Simulation summary

Crystal & Symmetry & System & Method & Result \\
\hline
rock-salt hafnium monocarbide & - & under 3 GPa pressure & PET-OMAD-S (machine-learned potential) & volume 12.1 Å³/atom \\
TiRu3Al6 & Amm2 & at 5 GPa & PBEsol & volume 13.6 Å³/atom \\
BiSn & Fm-3m & [110] axis strained uniaxially by +1% & PET-OMAD-S (machine-learned potential) & energy relative to the unstrained cell 0.349 meV/atom; uniaxial stress, positive in tension 0.368 GPa \\
KCr3O8 & C2/m & +2% uniaxial strain along [001], other dimensions held & LDA & largest spin moment on one atom 1.711 μB \\